transition-state theory on HSE06-D3(BJ)//r²SCAN+rVV10 run on α-quartz SiO2(10-10) with 7.6 × 10¹⁴ vicinal silanols cm⁻², etch step (*O)2SiF2 + HF(g) → (*O)SiF3 + *OH (HF breaking the Si-O back bond; once the site has reacted with 1 HF), cell area 1.31 nm² (remark: r2SCAN+rVV10 missed its lab check on barriers) finished: log10 of the reaction rate per free site in s⁻¹ from the gas phase at 1 Torr and 250 °C = -6.7, log10 of the reaction rate per free site in s⁻¹ from the gas phase at 1 Torr and 600 °C = -3.0, log base 10 of the per-second reaction rate constant of the adsorbed species at 25 °C = -14.5, log base 10 of the per-second reaction rate constant of the adsorbed species at 250 °C = -3.0, log base 10 of the per-second reaction rate constant of the adsorbed species at 600 °C = 3.2
r2SCAN run on amorphous InGaO_x (In/Ga = 3/1), O atom (neighbours Ga at 1.79 Å (which has 4 O), In at 2.09 Å (6 O), In at 2.17 Å (5 O); 2.4 Å from the defect) at interstitial H (charge -1; as H on metal; nearest metals In at 1.7 Å, In at 2.1 Å, In at 2.9 Å, Ga at 3.0 Å and In at 3.6 Å) (remark: not checked against measurements; a learned potential made the glass; usually not the lowest form at this charge; includes a lasting rearrangement of the glass; without the cell's charged background, about 0.2 eV higher per unit of positive charge; with the core hole its sign may differ) finished: initial-state chemical shift of the O 1s binding energy from its mean in the defect-free film = 0.00 eV, initial-state chemical shift of the O 1s XPS binding energy from the same atom's defect-free value = 0.42 eV
G0W0@ωB97X-D3(BJ)//ωB97X-D3(BJ) run on gaseous SiF2BrI, name: bromodifluoroiodosilane finished: binding energy of occupied level 7 counted down from the HOMO, degenerate levels counted once = 16.4 eV, binding energy of occupied level 8 counted down from the HOMO, degenerate levels counted once = 17.3 eV, binding energy of occupied level 9 counted down from the HOMO, degenerate levels counted once = 18.2 eV, binding energy of occupied level 10 counted down from the HOMO, degenerate levels counted once = 19.8 eV
LAK on r²SCAN geometries run on amorphous In2O3, In atom (bonded to 5 O and 1 H; to 5 O without the defect; 2.38 Å from the defect) at an O vacancy holding one H (charge -1; as H on metal; the missing O was bonded to 3 In; nearest metals In at 1.7 Å, In at 1.9 Å, In at 2.2 Å, In at 3.3 Å and In at 3.7 Å) (remark: such values missed their lab check, which had only other elements; a learned potential made the glass; the structure isn't a minimum in HSE06; it may ionize in a larger cell; metals trap two of the electrons, and in HSE06 such forms are almost never as stable as charge +1) finished: ¹¹⁵In NMR quadrupolar coupling parameter C_Q = 261 MHz
HSE06 run on Si0.5Ge0.5 grown pseudomorphically on Si(001), Ge atom (bonded to 2 Si at 2.40 Å and 2 Ge at 2.43 to 2.44 Å; 3.9 Å from the defect's centre; 4.9 Å into the Si0.5Ge0.5 from the interface) at a Si vacancy (charge 0; 2.1 Å into the Si0.5Ge0.5 from the interface) in a stack (remark: one small model of the interface) finished: ground-state intrinsic atomic orbital charge q_IAO of Ge = -0.05 e
r²SCAN on r²SCAN+rVV10 geometries run on La2O3(0001) (hexagonal, hydroxylated, 10.0 OH/nm²), surface O atom (bonded to H and 2 La, and to Hf of the adsorbate; 0.2 Å above the adsorbate-free surface's top heavy atom) beside the adsorbed product of the step O-Hf(NEtMe)3* + H2O → O-Hf(NEtMe)2(OH)* + HNEtMe (earlier: Hf(NEtMe)4 binds at O-H and loses NEtMe as HNEtMe), adsorbed at an areal density of 0.83/nm² (remark: one of several forms of this termination; the surface is metastable, as it has a lower form; the product may have lower forms; a little less sure, as it converged slowly) finished: atoms-in-molecules (AIM) charge on O with the core vacancy present and its charge counted = -0.85 e
PBEsol on HSE06 geometries run on HfO2 (Pca21, #29), fluorine-aluminum pair (FO–AlHf), charge +1, spin 1/2, on the O site with 3 Hf at a mean 2.10 Å, about C1 symmetry, nucleus: F with 2 Hf at 2.10 to 2.24 Å and 1 Al at 2.32 Å, part of the defect, 2.92 Å from the atom with the most spin (remark: a lower, rearranged state exists; the electron may be partly the host's own) finished: ∫(ρ↑ − ρ↓) dV over the atom's Voronoi cell = -0.001 electrons
TASK run on an O vacancy near the interface of SiO2 on Si0.75Ge0.25(110) strained to Si, 2.6 Å into the amorphous SiO2 from interface 2, at a site bonded to 2 Si (remark: one site in one model; the carrier is trapped on other atoms nearby; its rebonding leaves an atom further out short of a bond; the same calculation in HSE06 missed its lab check) finished: effective correlation energy U for defect charge q = +1 = -1.41 eV
r²SCAN+rVV10 run on MoSi2(110)/w-ZnO(0001)/MoSi2(110) heterostructure under short-circuit boundary conditions, 8 cation planes thick, tetragonal MoSi2 strained to fit the film, abrupt single-domain model, at the interface that the polarization points away from (remark: not checked against measurements; the electrode is strained by up to 5.6%) finished: areal number density of film O to electrode Si contacts = 4.8 per nm², shortest contact distance between film O and electrode Si atoms = 1.76 Å, ⟨d⟩ of O(film)–Si(electrode) contacts = 1.77 Å, areal number density of film O to electrode Mo contacts = 4.8 per nm², shortest contact distance between film O and electrode Mo atoms = 2.35 Å, ⟨d⟩ of O(film)–Mo(electrode) contacts = 2.40 Å
r²SCAN+rVV10 run on amorphous InGaZnO4, reaction Zn-O + H2S → Zn-SH + H-O of one molecule with one Zn-O bond, at one 1.97 Å bond picked for a low transition state and for a low product, with the attacked Zn bonded to 4 O, and the leaving O to 2 Zn and 2 In at angles of 84°, 113° and 166° to the bond (remark: this method missed its lab check on reaction energies; a learned potential made the glass; other bonds change too; the search is unsure in glasses with a metal; the attacked bond doesn't fully break) finished: free energy change of the reaction at 25 °C with every gaseous species at 1 bar = 0.36 eV, free energy change of the reaction at 400 °C with every gaseous species at 1 bar = 1.02 eV, free energy change of the reaction at 900 °C with every gaseous species at 1 bar = 1.88 eV
HSE06 ΔSCF on r²SCAN+rVV10 geometries run on hydroxylated alpha-phase Al2O3 (0001) with 15.3 × 10¹⁴ bridging OH groups per cm², Nb atom (bonded to 5 O, and to O of the surface) of intact adsorbed Nb(OEt)5, adsorbed at an areal density of 0.73/nm² (remark: its lab check passed, but had no case like this; its calibration, in a metal, may not carry over; less sure, as electrons probably drifted into a level that the hole pulls down; less sure for a transition metal in a compound) finished: Nb 3d5/2 core-level binding energy (CLBE, from the surface's pre-adsorption vacuum level, aligned to one measured peak) = 211.63 eV
a mean-field microkinetic model on optB88-vdW//rev-vdW-DF2 (worse than guessing on published processes) run on thermal ALD of Rh on the Rh(100) surface from alternating pulses of [RhCl(CO)2]2 and H2O, doses: 10 Pa for 2 s then 100 Pa for 10 s, with 5 s purges (remark: this model missed its lab check; the model has no sink for the precursor's carbon, so any that stays limits growth; saturation is unsure, as dense layers rebuild the surface; unlimited, CVD-like growth from an endless supply of gas) finished: net areal density of Rh atoms added per cycle at 300 °C = 70 atoms/nm², net areal density of Rh atoms added per cycle at 400 °C = 1900 atoms/nm²
LDA run on periodic stack of TiO2 and SiO2 (101) layers sharing one rutile lattice, 3 cation layers alternating with 1, no applied stress, P21/c space group (remark: not checked against measurements) finished: calculated band-gap energy = 1.85 eV
harmonic transition-state theory on rev-vdW-DF2 run on reaction Ru(C2H5)Cp(CO)2* → Ru(cyclo[CCHCHCHCH])(C2H5)(CO)2* + H* on Ru(10-15) precovered with 8.9 O per nm², supercell area of 1.69 nm² (remark: this method missed its lab check on clean surfaces' barriers; the layer rearranges into a higher form than its reference, and a lower one may exist; the layer has a lower arrangement that the search missed; the search may have missed a lower arrangement of the layer; may be too fast, as any rise to the separated fragments isn't counted) finished: log10(k1/s⁻¹), forward step, T = 200 °C = 7.5, log10(k1/s⁻¹), forward step, T = 300 °C = 8.5, log10(k1/s⁻¹), forward step, T = 400 °C = 9.3
rev-vdW-DF2//r²SCAN+rVV10 run on hydroxylated monoclinic ZrO2(-111), with 2.3 terminal OH, 2.3 bridging OH and 2.3 H2O per nm², reaction O-H* + Si2Cl6 → O-Si(SiCl3)Cl2* + HCl (first ligand exchange; SiCl3 = trichlorosilyl), 1.33 nm² cell (remark: r2SCAN+rVV10 missed its lab check on barriers; a higher saddle may lie on the way; other bonds change too; the saddle covers only a later part of the step; the saddle covers only part of the step) finished: ΔE‡_rev (adsorbed products → TS) = 0.05 eV
r²SCAN+rVV10//rev-vdW-DF2 run on splitting of CH2CH* into co-products CH2* and CH* on the (100) face of iridium (remark: not checked against measurements) finished: ΔE_rxn (species adsorbed separately) = -0.49 eV